When ZrIn (P4/mmm, tetragonal) is calculated with r2SCAN meta-GGA, the ε2 at 0.5 eV excluding the intraband (Drude) term is 19, the ε2 at 0.75 eV excluding the intraband (Drude) term is 15, the ε2 at 1 eV excluding the intraband (Drude) term is 13, the ε2 at 1.25 eV excluding the intraband (Drude) term is 21, the ε2 at 1.5 eV excluding the intraband (Drude) term is 19 and the ε2 at 2 eV excluding the intraband (Drude) term is 16.
When C12H13CuN3O8 (P-1, triclinic) is calculated with r2SCAN+rVV10, the E_f is -0.4 eV/atom.